According to hybrid DFT (HSE06), interstitial Ta in cubic La2O3 [Ia-3] has a Ta–O nearest-neighbour bond length for charge -1 of 2.37 Å.